compound  symmetry  theory  result
Ni₃Mg₂P  P6₃/mmc, #194  r2SCAN  elastic constant C11 255 GPa; elastic constant C12 77.6 GPa; elastic constant C13 74.4 GPa; elastic constant C33 314 GPa; elastic constant C44 73.3 GPa
Bi2InNbO7  Imma  r2SCAN  elastic constant C44 81.2 GPa; elastic constant C55 50.5 GPa; elastic constant C66 76.4 GPa
C₁₅H₁₂N₂O₃  P2₁, #4  r2SCAN+rVV10  elastic constant C11 17.1 GPa; elastic constant C12 8.7 GPa; elastic constant C13 7.9 GPa; elastic constant C22 14.9 GPa; elastic constant C23 7.7 GPa; elastic constant C33 18.2 GPa
SmMgGa  P-62m  r2SCAN  elastic constant C11 114 GPa; elastic constant C12 28.9 GPa; elastic constant C13 39.9 GPa; elastic constant C33 111 GPa; elastic constant C44 64.0 GPa
ordered Zr₀.₅Ti₁.₅Se₃  R-3, #148  r2SCAN  elastic constant C11 104 GPa; elastic constant C12 24.0 GPa; elastic constant C13 37.4 GPa; elastic constant C33 115 GPa; elastic constant C44 51.1 GPa; elastic constant C14 -0.1 GPa
PtNiAs₄  P2₁/c, #14  r2SCAN  elastic constant C46 -0.4 GPa
CdSnGeAsP  P1  r2SCAN  elastic constant C44 31.4 GPa; elastic constant C55 25.2 GPa; elastic constant C66 43.3 GPa; elastic constant C14 3.5 GPa; elastic constant C15 1.1 GPa; elastic constant C16 -0.9 GPa
Sc6Sn2O  Fm-3m  r2SCAN  elastic constant C11 123 GPa; elastic constant C12 66.3 GPa; elastic constant C44 63.9 GPa